First-principles data

According to DFT (PBEsol), Co₅Ni₂ (C2/m) has a formation energy from the elements of 0.0 eV atom⁻¹. According to DFT (PBEsol), the (11-20) surface plane of LiAuC₂ (P-6m2) (9.4 Å thick layer) has an E_vac − E_VBM of 5.9 eV. According to HISS, HfTi3Cu2 (P4mm) has a calculated VBM–CBM gap of 0.0 eV. According to r²SCAN+D3(BJ), the (010) surface plane of ordered Cd₀.₂Zn₀.₈Se₀.₈Te₀.₂ (Imm2) (8.2 Å thick layer) (remark: doubtful: it includes the strain energy of another functional's geometry) has a surface energy γ of 0.5 J m⁻². At the rVV10 level, neutral lithium in an interstitial position in TiPtS₂Se₂ (Pm) (pure-element reservoirs, 24-atom supercell) shows a formation energy of -1.5 eV. According to DFT (PBEsol), a (100) film of Zr2Nb (about 8 Å thick, with V for the outermost Nb) has an electron work function of 3.4 eV. At the DFT (PBEsol) level, Sc₄Pb₅Ge₃ (Cm) shows a density of 8.818 g/cm3, a mean NN distance of 2.935 angstrom, a unit cell dimension a of 8.349 angstrom, a length of lattice vector b of 8.360 angstrom, a c-axis lattice parameter of 8.015 angstrom and an interaxial angle β in the conventional cell of 105.1 °. According to HSE06 hybrid DFT, a neutral indium vacancy (site 6 of 6) in ordered In₀.₇₅Ga₀.₁₂₅Al₀.₁₂₅N (Cm) (pure-element reservoirs, 32-atom supercell) (remark: doubtful: it includes the strain energy of another functional's geometry) has a formation energy of 6.5 eV.